First-principles data

We ran MS2 on AlNbO4 in P-4m2 (at 5 GPa) (remark: doubtful) and found that its electron effective mass is 0.71 m0.